When MgAl2GeN4 (No. 121) is calculated with r²SCAN, the calculated density is 3.89 g cm⁻³, the E_hull (compound itself excluded from the hull) is 37 meV per atom and the cohesive energy is 5.13 eV per atom.
We ran r²SCAN on Nd2Co2Ga (No. 71) and found that its calculated density is 7.79 g cm⁻³, its E_hull (compound itself excluded from the hull) is 85 meV per atom and its total density of states (TDOS) at EF is 0.51 per eV per atom.
When NbFe3Ni12 (No. 123) is calculated with r²SCAN, the calculated density is 8.97 g cm⁻³, the E_hull (compound itself excluded from the hull) is 23 meV per atom, the cohesive energy is 4.91 eV per atom and the total density of states (TDOS) at EF is 0.56 per eV per atom.
When ScNi4As2 (P42/mnm) is calculated with r²SCAN, the calculated density is 7.75 g cm⁻³, the E_hull (compound itself excluded from the hull) is -19 meV per atom, the cohesive energy is 4.66 eV per atom and the total density of states (TDOS) at EF is 0.63 per eV per atom.